r2SCAN+rVV10 gives a 2-atom ruthenium cluster supported on bare β-Mo2N(001) (unreacted on the surface) (remark: this method missed its lab check; rests on an intact structure that is metastable against reacting with the surface; the slab's magnetism may be an artefact) an energy of the heaped or upright form less the flat-lying form of 1.99 eV.